compound  space group  system  functional  result
rhombohedral Ag₆SiCrO₈  R3  -  PBE  volumetric mass density 5.854 g/cm^3; average nearest-neighbor distance ⟨dNN⟩ 1.855 angstrom; unit cell dimension a 9.126 angstrom; c 10.09 angstrom; Cr-site bond length averaged over the 4 nearest neighbours 1.678 angstrom
hexagonal TiMoN₂  P6₃/mmc  -3% biaxial strain in the (0001) plane, other dimensions held  PET-OMat-S (machine-learned potential)  lowest Γ-point phonon frequency excluding acoustic modes (imaginary reported as negative) 137.2 cm^-1